Calculated properties

Compound  Space group  Case  Method  Remark  Result
rock-salt CsBr  Fm-3m  -  PW91  doubtful  hole mass (harmonic mean over directions) 1.454 m_e
CdZnTe2  P3m1  -  DFT-r2SCAN  -  hole mass (harmonic mean over directions) 0.284 m_e
SnTiBa₂O₆  Pmm2  -0.5% isotropic strain within the (010) plane  DFT-PBE  doubtful  hole mass (harmonic mean over directions) 1.116 m_e
InMn₂NaSe₄  I-42m  -  r2SCAN+rVV10  -  hole mass (harmonic mean over directions) 1.990 m_e; largest spin moment on one atom 4.331 μB